Calculated properties

## Mo(110)-(2×1) with 0.5 ML of O in threefold hollow sites, Br atom (bonded to 3 Mo of the surface) of reacted HBr (split into Br (on Mo) and H (on Mo)), adsorbed at a surface density of 0.89 × 10¹⁴ per cm²
r2SCAN+rVV10 results
remark: other products may be lower
shortest bond length Br-Mo (to the surface): 2.64 Å
longest bond length Br-Mo (to the surface): 2.74 Å
height above the adsorbate-free surface's top heavy atom: 1.0 Å